DFT results

HCO adsorbed on the Ru(0001) surface precovered with 4.9 × 10^14 C₂H₅/cm², 1.02 nm² cell; r²SCAN+rVV10//rev-vdW-DF2 (remark: the same calculation in rev-vdW-DF2 missed its lab check on clean surfaces; the layer has a lower arrangement that the search missed; the search may have missed a lower arrangement of the layer); formation energy w.r.t. CH₄(g) + H₂O(g) + H₂(g) 1.29 eV
O interstitial near the SiO₂/4H-SiC(1-100) interface, 5.5 Å into the 4H-SiC from interface 2, bonded to 1 C + 1 Si at charge 0, bonded to 4 Si at charge -2, Fermi level at the VBM of 4H-SiC, against O2 molecules; DFT-HSE06 (remark: one site in one model; not checked against measurements); ΔHf (q = 0) 1.23 eV; ΔHf (q = -1) 4.71 eV
fluorine-on-oxygen substitutional defect in InGaZnO₄ (amorphous, 3 K/ps cooling), at an O site originally bonded to Zn at 2.02 Å, In at 2.07 Å, Zn at 2.10 Å, In at 2.12 Å, Fermi level at the conduction band minimum, against ½F2 and ½O2; DFT-r2SCAN (remark: a learned potential made the glass; not checked against measurements; one site in one model; includes a lasting rearrangement of the glass); charged-state formation energy (q = +1) -1.36 eV
N interstitial near the SiO₂/Si₃N₄ interface, 1.7 Å into the amorphous SiO2 from interface 1, bonded to 3 Si at charge +1, bonded to 2 Si at charge -3, Fermi level at the VBM of amorphous Si3N4, against N2 molecules; DFT-HSE06 (remark: one site in one model; includes a wider rearrangement of the stack; the defect moves or rebonds away from this site; not converged with the cell's size; not checked against measurements); ΔHf (q = +1) 4.17 eV; ΔHf (q = 0) 4.06 eV
cyclo-C(O)CCH₂CHCCCH₂CH₂_ads at the Ir(100) surface; rev-vdW-DF2 (remark: this method missed its lab check); formation energy w.r.t. H₂O(g) + CH₄(g) + H₂(g) 6.57 eV
SiH3SiH2 adsorbed on Mo(110) precovered with 2.3 acac per nm², 1.75 nm² cell, acac: acetylacetonate; r²SCAN+rVV10//rev-vdW-DF2 (remark: the same calculation in rev-vdW-DF2 missed its lab check on clean surfaces; an adsorbed state may be short-lived; the layer has a lower arrangement that the search missed); formation energy relative to SiH₄(g) and H₂(g) -2.47 eV
C2 adsorbed on the Rh(111) surface precovered with 3.0 × 10^14 CHC/cm², 1.01 nm² cell; r²SCAN+rVV10//rev-vdW-DF2 (remark: the same calculation in rev-vdW-DF2 missed its lab check on clean surfaces; the slab's lower magnetic state isn't used); formation energy relative to CH₄(g) and H₂(g) 4.02 eV; adsorption energy difference from the bare surface (positive if weaker) 0.32 eV
SiH3SiHSiH3 adsorbed on Si-terminated NiSi2(111) precovered with 15.6 Ni per nm², 1.15 nm² cell; r²SCAN+rVV10//rev-vdW-DF2 (remark: the same calculation in rev-vdW-DF2 missed its lab check on clean surfaces; the surface itself rearranges; an adsorbate has partly split; an adsorbed state may be short-lived); formation energy relative to SiH₄(g) and H₂(g) -3.51 eV; adsorption energy difference from the bare surface (positive if weaker) -2.61 eV
NH₂NH adsorbed on the Pt (111) facet; rev-vdW-DF2 (remark: this method missed its lab check); formation energy relative to NH₃(g) and H₂(g) 0.79 eV
CHCHCCHCH on the Al-terminated (100) surface of NiAl; r²SCAN+rVV10//rev-vdW-DF2 (remark: the same calculation in rev-vdW-DF2 missed its lab check); formation energy relative to CH₄(g) and H₂(g) 4.24 eV
SiH₂CH₃ adsorbed on the CH₃-precovered Si-terminated TaSi₂(10-12) surface (7.9 CH₃/nm²), 1.53 nm² cell; rev-vdW-DF2 (remark: this method missed its lab check on clean surfaces; the surface itself rearranges; the layer rearranges into a higher form than its reference, and a lower one may exist; an adsorbed state may be short-lived; the layer has a lower arrangement that the search missed); formation energy w.r.t. CH₄(g) + SiH₄(g) + H₂(g) 0.36 eV; adsorption energy difference from the bare surface (positive if weaker) 1.20 eV
MoO(OH)Cl₂ surface species on tetragonal MoSi₂(110) with Mo and Si in the outermost layer; optB88-vdW//rev-vdW-DF2 (remark: the same calculation in rev-vdW-DF2 missed its lab check); formation energy (reference phases: Mo(s), HCl(g), H₂O(g), H₂(g)) -4.70 eV
Me-amd adsorbed on Co(0001), Me-amd: N,N'-dimethylacetamidinate; RPBE//rev-vdW-DF2 (remark: the same calculation in rev-vdW-DF2 missed its lab check); formation energy w.r.t. CH₄(g) + NH₃(g) + H₂(g) 5.42 eV
CH₂CN on the Hf/N-terminated (100) surface of HfN; optB88-vdW//rev-vdW-DF2 (remark: the same calculation in rev-vdW-DF2 missed its lab check); formation energy w.r.t. CH₄(g) + NH₃(g) + H₂(g) 1.43 eV
interstitial oxygen near the interface between amorphous HfO₂ and the underlying amorphous SiO₂, 6.0 Å into the amorphous HfO2 from interface 1, bonded to 2 O at charge +2, bonded to 3 Hf at charge -2, Fermi level at the VBM of amorphous HfO2, against O2 molecules; HISS (remark: one site in one model; includes a wider rearrangement of the stack; the defect moves or rebonds away from this site; not converged with the cell's size; its depth differs with its charge; not checked against measurements); ΔHf (q = -1) 3.11 eV; ΔHf (q = -2) 4.85 eV
H adatom on F-precovered, Si-terminated Mo₃Si(110) (8.9 F/nm²), 1.35 nm² cell; r²SCAN+rVV10//rev-vdW-DF2 (remark: the same calculation in rev-vdW-DF2 missed its lab check on clean surfaces; the surface itself rearranges); formation energy E_f with respect to gaseous H₂ -0.36 eV; adsorption energy difference from the bare surface (positive if weaker) -0.22 eV